First-principles data

O(Hf)2 dangling-bond defect near the a-HfO$_{2}$/ML-WSe$_{2}$ interface, 1.1 Å into the a-HfO$_{2}$ from interface 1 by r2SCAN+rVV10 (remark: one site in one model; shallow levels aren't counted; a metastable neutral radical may be missing) => lowest-energy charge state throughout the monolayer WSe$_{2}$ gap -1 e
clean Ru(0001), reaction [C6H17N2Si]* + Ru(C6H6)(chd) → [C6H17N2Si]Ru(C6H6)* + chd (Ru(C6H6)(chd) = (benzene)(1,3-cyclohexadiene)ruthenium) at a full inhibitor layer of bis(dimethylamino)dimethylsilane (bound by SiMe2(NMe2)2 → SiC6H17N2* + ½ H2; 1.9 per nm²), 10 Pa gas pressure, 1.57 nm² cell by transition-state theory on r2SCAN+rVV10 (remark: not checked against measurements; from a constrained structure, not a true saddle; the true top may be higher; with estimated vibrations) => log10 of the net turnover frequency in s⁻¹ at 150 °C, neglecting competing reactions -27.2, log10 of the net turnover frequency in s⁻¹ at 250 °C, neglecting competing reactions -22.2, log10 of the net turnover frequency in s⁻¹ at 350 °C, neglecting competing reactions -18.8
amorphous SiO2 with 4.1 OH per nm², reaction O-H* + O-Ru(EtCp)* → (O)2Ru* + EtCpH (later ligand exchange; following O-H* + Ru(EtCp)(dmpd) → O-Ru(EtCp)* + Hdmpd; the grafted Ru is bonded to one O and one OH of the surface; dmpd = 2,4-dimethylpentadienyl), 1.45 nm² cell by HSE06-D3(BJ)//r2SCAN+rVV10 (remark: r2SCAN+rVV10 missed its lab check on barriers; a spin crossing wasn't calculated; may be largely strain; one patch of a glass that a learned potential made) => ΔE‡ 1.18 eV, backward barrier from the adsorbed products 0.29 eV, energetic span δE, max(E$_{j}$ − E$_{i}$) with state j after state i, desorption included 4.06 eV
monoclinic HfO$_{2}$ (#14), oxygen-oxygen pair (O$_{\mathrm{i}}$–O$_{\mathrm{i}}$), charge -2, C1 symmetry, local vibrational mode: the only one, mainly a stretch of O-O by DFT-r2SCAN (remark: its lab check passed, but had no case like this) => harmonic isotopic frequency shift on replacing ¹⁶O with ¹⁸O at both O sites of the defect -52.8 cm-1
Si$_{2}$N$_{2}$O (#36), substitutional copper on the silicon site (Cu$_{\mathrm{Si}}$), charge -1, spin 1, about C1 symmetry, nucleus: N with 2 Si at 1.68 to 1.69 Å and 1 Cu at 1.91 Å, 1.91 Å from the atom with the most spin by r2SCAN on HSE06 geometries => ¹⁴N NQCC -2.60 MHz, integrated spin magnetization in the atom's Voronoi volume 0.229 electrons
clean Mo(110), C atom (in C2H6Si; bonded to 3 H and Si) of the adsorbed product of the step SiMe3* → SiMe2* + Me* (earlier: SiMe3(NMe2) dissociates at its bond to NMe2), coverage 0.89 × 10¹⁴ cm⁻² by RPBE ΔSCF on r2SCAN+rVV10 geometries (remark: its lab check passed, but had no case like this; the product may have lower forms) => C 1s XPS peak position on a Fermi-referenced binding-energy scale calibrated with one measured line 283.99 eV
the gas-phase reaction InH2(NMe2) → InH + HNMe2 by r2SCAN-D4//PBE0-D3(BJ) (remark: not checked against measurements) => single-step enthalpy barrier at 298 K 174.8 kJ mol⁻¹
reaction Ni(CH2CHCH2)(Cp)* → Ni(Cp)* + CH2CHCH2* on Al/Ni-terminated NiAl(110) precovered with 2.1 CH2CHCH2 per nm², surface cell area 0.94 nm² by RPBE//rev-vdW-DF2 (remark: DFT didn't follow the whole path; the clean surface's value is doubtful) => transition-state energy relative to that on the clean surface, both referenced to the gas phase -0.13 eV
AlN (#186), periodically ordered alloy containing 1 B_Al per 6 Al lattice sites, hexagonal wurtzite, P31m-symmetric Al$_{5}$BN$_{6}$ cell with no net charge, stretched along [0001], free of lateral and shear stress by DFT-PBEsol (remark: not checked against measurements; earlier instabilities weren't tested) => ideal tensile strength (ITS, first local maximum in true stress) 30.7 GPa, ε$_{eng}$ at peak tensile stress 10 %, ideal tensile strength change (σ$_{alloy}$ − σ$_{host}$)/σ$_{host}$ -25.3 %
clean Cu(111), reaction C2H5S* → C2H4 + SH* at a full inhibitor layer of ethanethiol (bound by EtSH → C2H5S* + ½ H2; 6.1 per nm²), 1.48 nm² supercell by transition-state theory on rev-vdW-DF2//r2SCAN+rVV10 (remark: r2SCAN+rVV10 missed its lab check on layers' densities and losses; with estimated vibrations) => activation energy of the forward reaction from the local Arrhenius slope at 250 °C 1.55 eV, log10(k$_{f}$/s⁻¹) at 250 °C -1.6, log10 of the rate constant of the reverse reaction in s⁻¹ at 250 °C 7.5
β-Si3N4(0001) with 6.0 NH2 and 6.0 NH per nm², reaction N-H* + N-SiH2Cl* → (N)2SiH2* + HCl (later ligand exchange; following N-H* + SiH2Cl2 → N-SiH2Cl* + HCl; the grafted Si is bonded to one NH of the surface), 1.50 nm² cell by r2SCAN+rVV10 (remark: may be largely strain; other bonds change too) => zero-point vibrational contribution to the energy of reaction to the separated products -0.14 eV
gas-phase dissociative ionization e⁻ + NEt2 → CH3CH2NCH2 + CH3⁺ + 2 e⁻, parent molecule: diethylaminyl radical by r2SCAN-D4//ωB97X-D3(BJ) (remark: not checked against measurements) => E$_{th}$ (thermochemical, 0 K) 11.22 eV